Computed values

At the r2SCAN meta-GGA level, K4AgAuBiSb (space group Cm) (remark: doubtful: it includes the strain energy of another functional's geometry) shows a ΔE$_{mix}$ vs. C2/m K$_{4}$AgAuSb$_{2}$ and C2/m K$_{4}$AgAuBi$_{2}$ of 0.802 meV atom⁻¹.